DFT results

At the DFT (PBE) level, W2Mo (010) (Cmmm) (19.1 Å slab) shows a mean distance to the nearest neighbour of 2.707 Å, a distance between the film's outermost nuclei of 17.19 Å and a shortest distance between two atoms of 2.637 Å.